HSE06-D3(BJ)//r2SCAN+rVV10 gives the etch step (*Si)2(*SiI)SiI → the surface without it + SiI2(g) (SiI2 leaving, with its neighbour's I) on Si(100) 2×1 with both atoms of every dimer bearing one I (1.18 nm² slab cell) (remark: r2SCAN+rVV10 missed its lab check on desorption; a ligand bridges two atoms, which the equation doesn't show; for the first to leave a perfect terrace; includes the strain of a crowded layer; the product is barely a minimum) an energy of the desorbed gaseous product relative to its adsorbed state of 1.11 eV.
r2SCAN+rVV10 predicts that the etch step *Al + *NH2 + HBr(g) → *Al-Br + NH3(g) (HBr turning NH2 into NH3; once the site has reacted with 1 HBr) on AlN(101̄0) surface passivated with one fluorine atom on every top-layer aluminum and one hydrogen atom on every top-layer nitrogen (A_cell = 0.93 nm²) (remark: not checked against measurements; includes a rearrangement after desorption; includes the relief of any strain from the step before; the reference surface relaxed to a lower form) has an energy required to desorb the volatile reaction product of -1.92 eV.
HSE06-D3(BJ)//r2SCAN+rVV10 predicts that the etch step (*C)3Si• + ClF3(g) → (*C)3SiF + ClF2(g) (the dangling bond taking F from ClF3) on hydrogen-terminated 4H-SiC(0001) with one Si-H bond per top-layer Si atom (A_cell = 0.98 nm²) (remark: not checked against measurements; a state is metallic, and so sensitive to the k-mesh; a structure isn't fully relaxed; its electronic state is in doubt; on the hexagonally stacked one of this polytype's two terraces) has an energy required to desorb the volatile reaction product of 0.08 eV.
r2SCAN+rVV10 predicts that the etch step *OH + *OH → *O + H2O(g) (H2O forming from OH and a neighbouring OH; once the site has reacted with 2 HCl) on bare (010) surface of β-Ga₂O₃ (A_cell = 1.37 nm²) (remark: not checked against measurements; includes a rearrangement after desorption; the surface is metastable, as it has a lower form) has an energy required to desorb the volatile reaction product of 1.45 eV.